Calculated properties

trigonal Bi$_{2}$Ca$_{4}$O$_{9}$ (P$\bar{3}$c1, trigonal) | r2SCAN | κ$_{ph}$,a (300 K, r2SCAN BTE): 6.05 W/(m K) | phonon thermal conductivity along b at 300 K from r²SCAN Boltzmann transport calculations: 6.05 W/(m K) | κ$_{L}$,c(300 K) from DFT (r2SCAN) + phonon BTE: 5.20 W/(m K) | Λ at κ$_{cum}$/κ$_{L}$ = 0.5 (r2SCAN phonon BTE, 300 K): 72.1 nm | isotopically pure average lattice thermal conductivity at 300 K (r2SCAN, BTE): 5.82 W/(m K) | four-phonon scattering rate of heat-carrying phonons normalized to their total rate at 300 K (Boltzmann equation, r2SCAN functional): 3.3 %
monoclinic ClGeLuO$_{3}$ (C2/m, monoclinic) | r2SCAN | κ$_{ph}$,a (300 K, r2SCAN BTE): 5.10 W/(m K) | phonon thermal conductivity along b at 300 K from r²SCAN Boltzmann transport calculations: 6.28 W/(m K) | κ$_{L}$,c(300 K) from DFT (r2SCAN) + phonon BTE: 2.79 W/(m K) | Λ at κ$_{cum}$/κ$_{L}$ = 0.5 (r2SCAN phonon BTE, 300 K): 27.9 nm | isotopically pure average lattice thermal conductivity at 300 K (r2SCAN, BTE): 4.61 W/(m K) | four-phonon scattering rate of heat-carrying phonons normalized to their total rate at 300 K (Boltzmann equation, r2SCAN functional): 6.0 %
monoclinic NiO$_{4}$V (C2/m, monoclinic) | r2SCAN (remark: without scattering by electrons or spins) | κ$_{ph}$,a (300 K, r2SCAN BTE): 9.96 W/(m K) | phonon thermal conductivity along b at 300 K from r²SCAN Boltzmann transport calculations: 10.74 W/(m K) | κ$_{L}$,c(300 K) from DFT (r2SCAN) + phonon BTE: 6.24 W/(m K) | isotopically pure average lattice thermal conductivity at 300 K (r2SCAN, BTE): 8.85 W/(m K) | r2SCAN-BTE phonon thermal conductivity at 300 K, maximised over all directions: 10.74 W/(m K)
trigonal LaO$_{6}$RhTe (P$\bar{3}$1c, trigonal) | r2SCAN | κ$_{ph}$,a (300 K, r2SCAN BTE): 8.87 W/(m K) | phonon thermal conductivity along b at 300 K from r²SCAN Boltzmann transport calculations: 8.87 W/(m K) | κ$_{L}$,c(300 K) from DFT (r2SCAN) + phonon BTE: 6.14 W/(m K) | Λ at κ$_{cum}$/κ$_{L}$ = 0.5 (r2SCAN phonon BTE, 300 K): 26.4 nm | isotopically pure average lattice thermal conductivity at 300 K (r2SCAN, BTE): 8.01 W/(m K) | four-phonon scattering rate of heat-carrying phonons normalized to their total rate at 300 K (Boltzmann equation, r2SCAN functional): 3.8 %
monoclinic Ag$_{2}$Ga$_{2}$SSe$_{3}$ (C2, monoclinic) | r2SCAN | κ$_{ph}$,a (300 K, r2SCAN BTE): 0.55 W/(m K) | phonon thermal conductivity along b at 300 K from r²SCAN Boltzmann transport calculations: 0.52 W/(m K) | κ$_{L}$,c(300 K) from DFT (r2SCAN) + phonon BTE: 0.50 W/(m K) | Λ at κ$_{cum}$/κ$_{L}$ = 0.5 (r2SCAN phonon BTE, 300 K): 3.3 nm | isotopically pure average lattice thermal conductivity at 300 K (r2SCAN, BTE): 0.52 W/(m K) | four-phonon scattering rate of heat-carrying phonons normalized to their total rate at 300 K (Boltzmann equation, r2SCAN functional): 38.1 %
monoclinic Cl$_{4}$MnNa (C2/c, monoclinic) | r²SCAN+rVV10 (remark: without scattering by spins) | κ$_{ph}$,a (300 K, r2SCAN BTE): 1.10 W/(m K) | phonon thermal conductivity along b at 300 K from r²SCAN Boltzmann transport calculations: 1.76 W/(m K) | κ$_{L}$,c(300 K) from DFT (r2SCAN) + phonon BTE: 0.52 W/(m K) | isotopically pure average lattice thermal conductivity at 300 K (r2SCAN, BTE): 1.31 W/(m K) | lattice thermal conductivity along the most conductive direction at 300 K (dispersion-corrected r2SCAN): 1.8 W/(m K)
Ag₂HgSnTe₄ (No. 121) | r²SCAN+rVV10 (remark: without scattering by electrons) | κ$_{ph}$,a (300 K, r2SCAN BTE): 0.71 W/(m K) | phonon thermal conductivity along b at 300 K from r²SCAN Boltzmann transport calculations: 0.71 W/(m K) | κ$_{L}$,c(300 K) from DFT (r2SCAN) + phonon BTE: 0.70 W/(m K) | isotopically pure average lattice thermal conductivity at 300 K (r2SCAN, BTE): 0.71 W/(m K) | r2SCAN-BTE phonon thermal conductivity at 300 K, maximised over all directions: 0.71 W/(m K)
tetragonal ordered AlSb$_{0.75}$As$_{0.25}$ (I$\bar{4}$2m, tetragonal) | r²SCAN+rVV10 | κ$_{ph}$,a (300 K, r2SCAN BTE): 41.14 W/(m K) | phonon thermal conductivity along b at 300 K from r²SCAN Boltzmann transport calculations: 41.14 W/(m K) | κ$_{L}$,c(300 K) from DFT (r2SCAN) + phonon BTE: 36.36 W/(m K) | Λ at κ$_{cum}$/κ$_{L}$ = 0.5 (r2SCAN phonon BTE, 300 K): 370.1 nm | isotopically pure average lattice thermal conductivity at 300 K (r2SCAN, BTE): 40.53 W/(m K) | four-phonon scattering rate of heat-carrying phonons normalized to their total rate at 300 K (Boltzmann equation, r2SCAN functional): 16.0 %